With HSE06 + SOC, we obtain for tetragonal AuInTe₂ [#121] a undoped conductivity over relaxation time (a, 900 K) of 0.00020 ×10¹⁸ per Ω m s and a undoped conductivity over relaxation time (c, 900 K) of 0.00016 ×10¹⁸ per Ω m s.
With r2SCAN + SOC, we obtain for negative charge carriers (e⁻) in monoclinic Bi₂O₁₃P₄ [#15] a highest power factor over relaxation time (300 K) of 9.7 ×10¹⁰ W/(m K² s), a highest power factor over relaxation time (600 K) of 11 ×10¹⁰ W/(m K² s) and a highest power factor over relaxation time (900 K) of 13 ×10¹⁰ W/(m K² s).
Calculations on tetragonal Cu₂MgY₂ [#127] with DFT-r2SCAN yield a mean linear thermal expansion at 300 K of 13.7 ppm/K, a fully quasi harmonic thermal expansion at 300 K of 14.5 ppm/K, an electrons part of thermal expansion of 0.3 ppm/K, a mean Gruneisen parameter at 300 K of 1.39, a thermal pressure at 300 K of 2.6 MPa/K and a zero point swelling of 0.43 % of volume.
Calculations on orthorhombic IrNa₃O₄ [#65] (600 K) with DFT-r2SCAN yield a frequency below which heat is carried in 100 nm grains (50%) of 132 cm-1 and a frequency below which heat is carried in 100 nm grains (90%) of 467 cm-1.
Calculations on hexagonal ErGeLi [#189] with DFT-r2SCAN (remark: without LO-TO splitting) yield a highest zone-center phonon of 405 cm-1.
Calculations on orthorhombic ordered CaSn₀.₅Ge₀.₅N₂ [#31] with DFT-r2SCAN yield a refractive indices for light polarised (along a) of 2.486, a refractive indices for light polarised (along b) of 2.243 and a refractive indices for light polarised (along c) of 2.326.
With HSE06 + SOC, we obtain for mobile holes (h⁺) in tetragonal Ba₂BrInO₃ [#129] a Seebeck coefficient at 300 K (doping 1e+18 per cm³) of 543 μV/K, a Seebeck coefficient at 300 K (doping 1e+19 per cm³) of 344 μV/K, a Seebeck coefficient at 300 K (doping 1e+20 per cm³) of 149 μV/K and a Seebeck coefficient at 300 K (doping 1e+21 per cm³) of 21 μV/K.
Calculations on enargite-type Cu₃PS₄ with DFT-r2SCAN yield a Frohlich mass (hole) of 0.81 m_e and a Frohlich mass (electron) of 0.78 m_e.
Calculations on mobile holes (h⁺) in tetragonal BaF₄Sn [#129] with r2SCAN + SOC yield a Seebeck coefficient at 300 K (doping 1e+18 per cm³) of 736 μV/K, a Seebeck coefficient at 300 K (doping 1e+19 per cm³) of 538 μV/K, a Seebeck coefficient at 300 K (doping 1e+20 per cm³) of 340 μV/K and a Seebeck coefficient at 300 K (doping 1e+21 per cm³) of 147 μV/K.
Calculations on monoclinic Cu₂GeS₃ (300 K) with DFT-r2SCAN yield a median free path (heat carriers) of 140 nm, a median speed (heat carriers) of 2.7 km/s and a median lifetime (heat carriers) of 44 ps.
With DFT-r2SCAN, we obtain for P2TeSe6 [R3] a powder d of 59.4 pm/V, a largest d with pump and harmonic polarised alike of 74.1 pm/V and a Miller ratio of 0.074 pm/V.
With r2SCAN + SOC, we obtain for negative charge carriers (e⁻) in B20 GeRh [#198] (remark: The undoped crystal's own electrons and holes change the coefficient by 10 μV/K or more up to 10²¹ per cm³ at 300 K, up to 10²¹ at 600 K and up to 10²¹ at 900 K, and the second set's often at heavier doping and lower temperature too. Those values, of which some even have their sign reversed, hang on the overlap, and on giving electrons and holes the same relaxation time. HSE06 gives these bands no gap) a highest power factor over relaxation time (300 K) of 0.84 ×10¹⁰ W/(m K² s), a highest power factor over relaxation time (600 K) of 2.6 ×10¹⁰ W/(m K² s) and a highest power factor over relaxation time (900 K) of 5.3 ×10¹⁰ W/(m K² s).
Calculations on trigonal Ag₂FeKO₈V₂ [#147] with r2SCAN+U and HSE06 yield an electronic permittivity of 4.40, an ionic permittivity of 8.26, a refractive index of 2.10, a birefringence of 0.027, a reflectance below the gap of 0.125 and an electronic polarisability of 24.0 Å³ per formula unit.
With DFT-r2SCAN, we obtain for Ba3Al5 [P63/mmc] a resistivity rise at 300 K of 0.35 % per K, a resistivity at 77 K of 26 μΩ cm, a resistivity of 8nm wire along best of three axes at 300 K of 140 μΩ cm, a current weighted mean free path at 300 K of 3.5 nm, a Drude lifetime at 300 K of 6.1 fs and an electronic thermal conductivity by Wiedemann Franz at 300 K of 5.5 W/(m K).
Calculations on Al2AsP [P-4m2] (at 300 K) with DFT-r2SCAN yield a lattice thermal conductivity of 64 W/(m K), an isotopically pure lattice thermal conductivity of 64 W/(m K), a lattice thermal conductivity in 100 nm grains of 21 W/(m K), a lattice thermal diffusivity of 39 mm²/s, an isochoric heat capacity of 1.63 MJ/(m³ K) and a heat capacity weighted anharmonic linewidth percent of frequency of 0.34.
Calculations on monoclinic GeO₂ [#5] with DFT-r2SCAN (remark: signs depend on the cell's orientation) yield a Pockels coefficient (r63) of 0.38 pm/V and a Pockels coefficient (r52) of 0.20 pm/V.